DFT-PBEsol predicts that Mo₂WSi₆ [#21] (-0.5% isotropic strain within the (010) plane) has a strain energy E_s of 1.155 meV per atom and a mean biaxial stress (tension positive) of -2.682 GPa. PET-MAD-S 1.6+D3(BJ) (machine-learned potential) predicts that ordered In₀.₂₅Sc₀.₅Al₀.₂₅N [#115] (-0.75% isotropic strain within the (001) plane) has a strain energy E_s of 0.635 meV per atom and a mean biaxial stress (tension positive) of -1.018 GPa.